MACE-MPA-0 (machine-learned potential) run on In7Pd2Y3 (space group R-3m) finished: lowest Γ-point phonon frequency excluding acoustic modes (imaginary reported as negative) = -44.30 cm^-1
MACE-MPA-0 (machine-learned potential) run on NbYPb2O6 (space group C2/m) finished: lowest Γ-point phonon frequency excluding acoustic modes (imaginary reported as negative) = -49.53 cm^-1
vdW-DF3-opt2 run on HfCa2O4 (space group I4/mmm) finished: lowest Γ-point phonon frequency excluding acoustic modes (imaginary reported as negative) = -125.3 cm^-1
PET-OMat-S (machine-learned potential) run on CdNb2Ti (space group P4_2/mmc) finished: lowest Γ-point phonon frequency excluding acoustic modes (imaginary reported as negative) = 73.29 cm^-1
PET-OMat-S (machine-learned potential) run on Sc5RuAu4 (space group P4/mmm) finished: lowest Γ-point phonon frequency excluding acoustic modes (imaginary reported as negative) = 37.98 cm^-1
DFT (LDA) run on AlGaSe2 (space group P-6m2) finished: lowest Γ-point phonon frequency excluding acoustic modes (imaginary reported as negative) = 21.30 cm^-1
MACE-MPA-0 (machine-learned potential) run on Hf6SiAs2 (space group P3) finished: lowest Γ-point phonon frequency excluding acoustic modes (imaginary reported as negative) = 68.59 cm^-1
MACE-MPA-0 (machine-learned potential) run on Pt4YBa (space group F-43m) finished: lowest Γ-point phonon frequency excluding acoustic modes (imaginary reported as negative) = 72.11 cm^-1
PET-OMat-S (machine-learned potential) run on ZnMg5S2Te4 (space group Cm) finished: lowest Γ-point phonon frequency excluding acoustic modes (imaginary reported as negative) = 36.19 cm^-1
hybrid DFT (HSE06) run on FeIrLuB2 (space group I-4m2) finished: lowest Γ-point phonon frequency excluding acoustic modes (imaginary reported as negative) = 73.49 cm^-1
DFT (PBEsol) run on RhKCl6 (space group R-3) finished: lowest Γ-point phonon frequency excluding acoustic modes (imaginary reported as negative) = 74.85 cm^-1
rVV10 run on C2H9N11O8 (space group C2/c) finished: lowest Γ-point phonon frequency excluding acoustic modes (imaginary reported as negative) = -26.64 cm^-1
PET-OMat-S (machine-learned potential) run on BiLa6Se8 (space group Fm-3m) finished: lowest Γ-point phonon frequency excluding acoustic modes (imaginary reported as negative) = 19.64 cm^-1
DFT (r2SCAN) run on Ni2IrTiGe2 (space group P4mm) finished: lowest Γ-point phonon frequency excluding acoustic modes (imaginary reported as negative) = 62.26 cm^-1
DFT (LDA) run on Ti3TaRu3Co (space group P4mm) (remark: doubtful) finished: lowest Γ-point phonon frequency excluding acoustic modes (imaginary reported as negative) = 68.18 cm^-1
DFT (PBEsol) run on AgLi2Cl (space group Cmcm) finished: lowest Γ-point phonon frequency excluding acoustic modes (imaginary reported as negative) = -26.67 cm^-1